Computed values

crystal	symmetry	case	method	remark	result
chalcopyrite CdGeP2	-	+4.5% (001) biaxial strain	r2SCAN	-	E_strain 24.56 meV atom⁻¹; mean in-plane stress (negative in compression) 3.707 GPa
Hg3GeO4	P1, triclinic	-0.75% (100) biaxial strain	rev-vdW-DF2	-	E_strain 0.720 meV atom⁻¹; mean in-plane stress (negative in compression) -0.668 GPa
Y8Te3	C2/m, monoclinic	+2% (100) biaxial strain	PET-OMAD-S (machine-learned potential)	-	E_strain 6.708 meV atom⁻¹; mean in-plane stress (negative in compression) 1.802 GPa
Ni5Cu	P-6m2, hexagonal	+0.75% (0001) biaxial strain	SevenNet-l3i5 (machine-learned potential)	-	E_strain 1.329 meV atom⁻¹; mean in-plane stress (negative in compression) 2.560 GPa
BAl6P2As5	Imm2, orthorhombic	+0.5% (001) biaxial strain	GFN1-xTB (tight binding)	-	E_strain 0.318 meV atom⁻¹; mean in-plane stress (negative in compression) 0.512 GPa
GeSiO4	P-42_1m, tetragonal	-0.8% (001) biaxial strain	PET-OMAD-S (machine-learned potential)	-	E_strain 1.502 meV atom⁻¹; mean in-plane stress (negative in compression) -3.575 GPa
ZnCdHg4S2Se4	Cm	+4.5% biaxial strain in the (100) plane	r2SCAN	-	E_strain 24.94 meV atom⁻¹; mean in-plane stress (negative in compression) 3.277 GPa
NaCdI3	R-3, rhombohedral	-1% (0001) biaxial strain	vdW-DF2	-	E_strain 0.847 meV atom⁻¹; mean in-plane stress (negative in compression) -0.286 GPa
Li8Cu	I4/mmm	-1% biaxial strain in the (100) plane	PET-OMat-S (machine-learned potential)	-	E_strain 0.379 meV atom⁻¹; mean in-plane stress (negative in compression) -0.350 GPa
Sc8AsPBi6	Immm, orthorhombic	+0.5% (100) biaxial strain	SevenNet-l3i5 (machine-learned potential)	-	E_strain 0.356 meV atom⁻¹; mean in-plane stress (negative in compression) 0.445 GPa
T′-La2CuO4	-	+1.6% (100) biaxial strain	MACE-MPA-0 (machine-learned potential)	-	E_strain 4.103 meV atom⁻¹; mean in-plane stress (negative in compression) 2.745 GPa
GaAl3As2P2	Pm, monoclinic	-4.5% strain along [010], no Poisson relaxation	GFN1-xTB (tight binding)	-	E_strain 18.36 meV atom⁻¹; uniaxial stress σ (positive in tension) -6.300 GPa
hexagonal La2O3	P-3m1	-1% uniaxial strain along [11-20]	LAK	-	E_strain 0.524 meV atom⁻¹; uniaxial stress σ (positive in tension) -0.907 GPa
MgTiRh4Zn2	P4/mmm, tetragonal	applied [100]–[001] shear of +1.2%	PET-OMAD-S (machine-learned potential)	-	E_strain 0.607 meV atom⁻¹; shear stress 1.185 GPa
hexagonal GeO2	-	+1.5% uniaxial deformation along [1-100]	rigid-ion Morse (force field)	-	E_strain 0.529 meV atom⁻¹; uniaxial stress σ (positive in tension) 0.697 GPa
NbW2Mo4	C2/m, monoclinic	+1.6% strain along [001], no Poisson relaxation	PET-MAD-S 1.6 (machine-learned potential)	-	E_strain 3.865 meV atom⁻¹; uniaxial stress σ (positive in tension) 4.709 GPa
AuS2Cl	C2221	+1% uniaxial strain along [100]	PET-OMAD-S+D3(BJ) (machine-learned potential)	doubtful: it relaxed to a cell whose proportions differ from the given one's by over 8%	E_strain 0.768 meV atom⁻¹; uniaxial stress σ (positive in tension) 1.107 GPa
Al2Ti2O7	C2/c, monoclinic	+0.75% uniaxial deformation along [001]	PET-OMAD-S (machine-learned potential)	-	E_strain 0.153 meV atom⁻¹; uniaxial stress σ (positive in tension) 0.468 GPa
Ti2PdNi3Al2	P3m1, trigonal	+1% uniaxial deformation along [1-100]	PET-OMAD-S (machine-learned potential)	-	E_strain 0.713 meV atom⁻¹; uniaxial stress σ (positive in tension) 1.697 GPa
Ta2CoIrGe2	Pmc21	+2.4% biaxial strain in the (100) plane	r2SCAN	-	E_strain 16.49 meV atom⁻¹; mean in-plane stress (negative in compression) 7.198 GPa
Zn2OCl2	Fddd, orthorhombic	+1% uniaxial deformation along [001]	PBEsol	-	E_strain 0.505 meV atom⁻¹; uniaxial stress σ (positive in tension) 0.970 GPa
InBi4Se7	P-3m1, trigonal	+2% (0001) biaxial strain	r2SCAN+D3(BJ)	-	E_strain 4.438 meV atom⁻¹; mean in-plane stress (negative in compression) 1.317 GPa
ZnO	R3m	-3% biaxial strain in the (10-10) plane	CHGNet 0.3.0 (machine-learned potential)	-	E_strain 10.07 meV atom⁻¹; mean in-plane stress (negative in compression) -4.281 GPa
Ti2P2O9	P2_1/c, monoclinic	+1.6% uniaxial deformation along [010]	r2SCAN	-	E_strain 0.861 meV atom⁻¹; uniaxial stress σ (positive in tension) 1.018 GPa